Calculated properties

[r2SCAN] hexagonal TaSi2 (P6222, no. 180), Cl at an interstitial site (Cl(i)), preferred site, Cl with 6 Si and 2 Ta as neighbors, host Si displaced from regular lattice positions (remark: rough, from a coarse k-mesh): defect relaxation volume = 21.0 Å³
[PBEsol] Mo(110) with 0.5 ML O in threefold hollows, (2×1), band of the scissor of NH2 bonded to two Mo (one mode per cell) at the reacting site after the step NH3 → NH2* + H* (NH3 dissociates at a bond to H), lateral cell size 1.1 nm² (remark: not checked against measurements; the product may have lower forms): infrared intensity per cell for polarization perpendicular to the surface = 34 km/mol
[harmonic transition-state theory on RPBE//rev-vdW-DF2] the reaction Ta(CH3O)4(NH3)* → Ta(CH3O)4* + NH3* on N-terminated ε-TaN(10-11): log10(kf/s⁻¹) at 200 °C = 9.3, log10(kf/s⁻¹) at 300 °C = 10.2, log10(kf/s⁻¹) at 400 °C = 10.8, log10 kb (s⁻¹ per site, unit coverages) at 300 °C = -1.0
[r2SCAN] AlN, B–Be defect pair (B(Al)–Be(Al)), most stable configuration of each charge state (remark: not checked against measurements): acceptor level (0/-) above Ev = 0.97 eV, ∂(ε(0/-1) − E_VBM)/∂P = -15 meV/GPa, ∂(E_CBM − ε(0/-1))/∂P = 57 meV/GPa
[DD-r2SCAN] rhombohedral LaAlO3 (R-3c), Sn on Al's site, in its lowest form at each charge (remark: rough, as the host's stress is far from linear; not checked against measurements): relaxation volume (charge state +1, electron reservoir at the VBM) = 13.2 Å³, relaxation volume of the defect with charge +1, electron chemical potential at the CBM = 11.8 Å³, dE_f/dε_∥ ((001) biaxial strain, tension positive, charge state +1, EF = E_VBM) = -293 meV/%, linear coefficient of E_f(ε) for uniaxial stress in the [100] direction, ε > 0 in tension, charge state +1, εF at the VBM = -69 meV/%
[RPBE] isolated S adatom on Rh(111) (remark: not checked against measurements): atomic adsorption energy with respect to the isolated atom (negative means binding) = -4.999 eV
[r2SCAN+rVV10] Fe 4-atom cluster supported on TiN(111) with a complete O layer occupying the next layer of N sites, lowest total energy among the structures sampled, no cluster-surface reaction (remark: this method missed its lab check; rests on an intact structure that is metastable against reacting with the surface; an idealized termination): energy required to detach a single atom from the cluster onto the bare surface as an isolated adatom = 0.61 eV
[r2SCAN] cubic RuAl (Pm-3m, no. 221), freestanding 1.12-nm-thick (111)-oriented thin film, thickness 13 atomic layers, two Al-terminated surfaces, plus an ordered top-side F adlayer, areal density 6.5 at./nm², T = 300 K, I ∥ [10-1] (remark: not checked against measurements): G_ball/W = 10.6 G₀/nm, specific ballistic conductance Gb/A = 0.734 ×10¹⁵ S/m², per-area ballistic conductance ratio (G/A)/(G/A)_bulk = 0.539, (σ/τ)/(σ/τ)_bulk at equal constant τ = 0.251, ballistic conductance ratio G/G_clean (same crystallographic direction) = 1.02
[r2SCAN+rVV10] polar Pca2₁ ZrO2 with cation-site fractions of 3.12% Mg and 3.12% Mo, at zero stress, one Zr30MgMoO64 SQS realization, spatially uniform switching, roles of polar and spacer layers exchanged (remark: this method missed its lab check; another path to the same state is lower; real films switch at far lower fields): intrinsic Ec from the steepest slope of the path (forward) = 12.3 MV/cm, intrinsic Ec from the steepest slope of the path (backward) = 12.9 MV/cm
[PBE0-D3(BJ)//ωB97X-D3(BJ)] gas-phase reaction IrClF5 + HCl → IrCl2F4 + HF (remark: the same calculation in ωB97M-V missed its lab check on activation energies; one step's saddle wasn't found in DFT; strong spin-orbit coupling is left out): transition-state enthalpy at 298 K relative to the separated reactants, quartet path, step 2 of 2 = 87.5 kJ mol⁻¹
[PBEsol on r2SCAN geometries] interstitial Na in amorphous Ru80P20, initially placed in the largest voids and relaxed, averaged over sites (remark: not checked against measurements; a learned potential made the glass; other atoms move most in some hops): insertion energy at the transition state of the easiest hop, with respect to bulk Na = 4.17 eV
[HSE06+D3(BJ)//r2SCAN+rVV10] single Fe atom adsorbed on the pristine β-Si3N4(0001) surface, unreacted adsorbed state (remark: the same calculation in r2SCAN+rVV10 missed its lab check; the surface is metastable, as it has a lower form): binding energy relative to the free atom (positive = bound) = 4.36 eV